DFT results

1. GaMnPdRh (#216): revTPSS near-Fermi-level density of states (DOS, window half-width ≈ 0.2 eV) 0.551 states/eV per atom, Fermi velocity averaged over the Fermi surface 4.352 10⁵ m/s, spin polarisation near the Fermi level -20.83 %, largest single-site spin moment (m_max) 3.758 μ_B
2. CePt2Zn3 (P6/mmm), -3% biaxial strain in the (0001) plane, other dimensions held: PBEsol+SOC near-Fermi-level density of states (DOS, window half-width ≈ 0.2 eV) 1.203 states/eV per atom, largest single-site spin moment (m_max) 0.034 μ_B
3. PdCu2Si (Amm2): WC (remark: doubtful: it includes the strain energy of another functional's geometry) total energy with respect to the I4/mmm structure 20.85 meV/atom
4. Al₅Ga₂P₇ (#160), -1% uniaxial strain along [11-20]: DFT-r2SCAN atomic volume 20.3 Å3/atom
5. Au₃Ni₅Sn₄Zr₄ (#215): PET-OMat-S (machine-learned potential) atomic volume 17.4 Å3/atom
6. TiW₂ (#194): r2SCAN+rVV10 atomic volume 17.0 Å3/atom
7. AlNaS₂ (#164): SevenNet-0+D3(BJ) (machine-learned potential) E_form -1.31 eV atom⁻¹
8. Ni₂W (#139): MS-PBEl atomic volume 12.1 Å3/atom
9. CeO₆SbZr (#149): SevenNet-l3i5 (machine-learned potential) B0 111 GPa
10. Al₂As₃In₄Sb₃ (#115), on the lattice of In4Ga2Sb3As3: PET-MAD-S 1.6 (machine-learned potential) B0 52 GPa
11. Co₂FeNi (#119), +0.8% biaxial strain in the (001) plane: DFT-PBEsol cell length a 3.520 Å, lattice parameter c 6.861 Å, density 9.081 g/cm^3, mean NN distance 2.457 Å, d_min(Ni–first shell) 2.457 Å, first-shell Ni bond distance (max.) 2.489 Å
12. BiHf₂SbTi₂ (#107): DFT-PBEsol density 10.73 g/cm^3, mean NN distance 2.839 Å, cell length a 3.954 Å, lattice parameter c 15.51 Å, Hf-site bond length averaged over the 5 nearest neighbours 2.904 Å